Calculated properties

Task: estimate the RPBE at r2SCAN's lattice result for interstitial oxygen neighboring a hydrogen interstitial defect in c-In2O3 (charge +1, C1 symmetry, local vibrational mode: the 2nd highest of 4, a bend or wag of H across its bond to O).
Answer: harmonic frequency calculated in the 80-atom host supercell with one k-point 1357 1/cm

Q: What does r2SCAN+rVV10 give for the reaction Si-C + HBr → Si-Br + H-C of one molecule with one Si-C bond in amorphous hydrogenated silicon carbonitride (a-SiCN:H) containing 39 at.% hydrogen (Si36N22C28H54 model) (at one 1.87 Å bond picked for a low product, with the attacked Si bonded to 1 H, 1 N and 2 C, and the leaving C to 4 Si at angles of 104°, 108° and 129° to the bond, with the molecule beside it, before it reacts) (remark: the glass is a bond-switching model)?
A: The r(Si_attacked–C_leaving) is 1.86 Å, the interatomic distance from the attacked Si center to the Br of the reacting molecule is 6.90 Å, the internuclear distance r from the transferred H to the Br of the attacking molecule is 1.43 Å and the internuclear distance r from the migrating H to the leaving-group C is 7.23 Å.

Task: estimate the r2SCAN result for an In atom (bonded to 4 O; 3.28 Å from the defect) at an O vacancy holding one H (charge -1; as H on metal; the missing O was bonded to 2 In, 1 Ga and 1 Zn; nearest metals Zn at 1.8 Å, In at 1.8 Å, Zn at 2.5 Å, In at 2.7 Å and In at 3.5 Å) in amorphous oxide with a metal composition of In:Ga:Zn = 4:1:1 (remark: such values missed their lab check, which had only other elements; a learned potential made the glass; it may ionize in a larger cell; metals trap two of the electrons, and in HSE06 such forms are almost never as stable as charge +1).
Answer: ¹¹⁵In quadrupolar coupling constant C_Q -160 MHz and electric-field-gradient (EFG) asymmetry η 0.38

Task: estimate the r2SCAN+rVV10 result for the reaction CH3* + H* → CH4(g) (recombinative desorption) at two bonded surface atoms (Ge-CH3 and Ge-H) on otherwise H-covered Si(110) (1.25 nm² cell) (remark: not checked against measurements).
Answer: ΔE_rxn (separated products) 1.09 eV, E_rxn, adsorbed final state, no desorption 0.93 eV and energy required to desorb the gaseous product 0.16 eV

Task: estimate the scalar-relativistic r2SCAN result for an isolated neutral Rh–W atom pair (pair potential normalized to the Coulomb repulsion of the bare nuclei, lowest electronic state obtained) (remark: not checked against measurements).
Answer: screening function at an interatomic distance of 0.9 Å 0.00715 and screening function at an interatomic distance of 1 Å 0.00472

Task: estimate the ωB97M-V//r2SCAN+rVV10 result for NF3 adsorbed on hydroxylated monoclinic HfO2(-111), with 2.3 terminal OH, 2.3 bridging OH and 2.3 H2O per nm² (coverage 0.76 per nm², intact) (remark: not checked against measurements; at best metastable, as a reacted form is lower in r2SCAN+rVV10).
Answer: adsorption energy (negative if bound) -0.44 eV

Task: estimate the RPBE + a Boltzmann size-effect model result for L12 MgAg3 [Pm-3m] (grain-boundary-free, perfectly rough surfaces (p = 0), orientationally averaged) (remark: not checked against measurements; its bulk resistivity comes from a calculation that missed its lab check).
Answer: resistivity of a 5 nm wide square wire at 295 K 21.0 μΩ cm, resistivity of a 10 nm wide square wire at 295 K 12.1 μΩ cm, resistivity of a 20 nm wide square wire at 295 K 7.63 μΩ cm and resistivity of a 50 nm wide square wire at 295 K 4.91 μΩ cm

Q: What does r2SCAN with HSE06 band edges give for tin on the magnesium site in rutile MgF2 (remark: the host's gap may be too narrow)?
A: The (0/−1) CTL above the VBM is 9.04 eV and the (0/−1) CTL below the CBM is 0.43 eV.

Task: estimate the r2SCAN-D4/SMD//B3LYP-D4 result for the combined attack of HF and H3O⁺ on a Sn(OH)2F-OSn(OH)3 cluster representing SnO2 with Sn–O bond rupture in aqueous medium (with 3 extra waters treated explicitly, 1 mol L⁻¹ preassembled etchant, metal first coordinates the incoming group) (remark: this method missed its lab check; includes the metal's uptake of water; the metal may hold too few waters; forms with a further bridge, which can be much lower, were left out).
Answer: ΔG of the reactant complex vs. separated reactants (25 °C) -106.5 kJ mol⁻¹, Gibbs free energy of the first intermediate (bond intact, new non-water ligand on the metal) relative to the separated reactants at 25 °C -166.0 kJ mol⁻¹, ΔG(IM2) relative to isolated reactants (bond unbroken, new metal-bound group other than H₂O, T = 25 °C) -109.7 kJ mol⁻¹, Gibbs free energy of TS3 (Sn-O bond cleavage) relative to the separated reactants at 25 °C -103.2 kJ mol⁻¹ and Gibbs free energy of the product complex relative to the separated reactants at 25 °C -146.4 kJ mol⁻¹

Q: What does r2SCAN + a Boltzmann size-effect model give for Re2C [P63/mmc] (monocrystalline with (10-10) top facet, current flow in the plane of that facet and normal to [-12-10], zero surface specularity) (remark: not checked against measurements; its bulk resistivity comes from a calculation that missed its lab check)?
A: The resistivity of a 5 nm wide square wire at 295 K is 9.65 μΩ cm, the resistivity of a 10 nm wide square wire at 295 K is 7.09 μΩ cm and the resistivity of a 20 nm wide square wire at 295 K is 5.72 μΩ cm.

Q: What does PBEsol + Landauer transport give for the P dopant at a twin boundary on the (21-31) plane of hcp ruthenium (interstitial impurity, 3.21 impurity atoms per nm²) (remark: the same calculation in r2SCAN missed its lab check on pure metals' clean boundaries; may not be converged)?
A: The solute contribution to the specific grain boundary resistance is -0.026 fΩ m², the RA is 0.741 fΩ m², the mean reflection coefficient for electrons is 52.8 % and the Landauer conductance per unit area is 0.7117 ×10¹⁵ S/m².

Q: What does PW6B95-D3(BJ)//ωB97X-D3(BJ) give for the product complex (PC) for the abstraction InF3(g) + H(g) → InF2(g) + HF(g) (spin doublet) (remark: not checked against measurements)?
A: The enthalpy relative to the separated reactants at 298 K is -192.5 kJ mol⁻¹.